r2SCAN+D3(BJ) predicts that the (11-20) surface of AlB2P2As in P3m1 (5.2 Å film) (remark: doubtful: it includes the strain energy of another functional's geometry) has a γ_surf of 1.32 J m⁻².